Computed values

an O dangling bond (backed by one Si) with added H near the interface of amorphous SiO2 on monolayer MoS2 (2.4 Å into the amorphous SiO2 from interface 2) was studied in r2SCAN+rVV10 (remark: one site in one model; shallow levels aren't counted; a lower structure may be missing), where its charge state of lowest formation energy for E$_{F}$ from E$_{v}$ to E$_{c}$ of monolayer MoS$_{2}$ equals 0.00 e.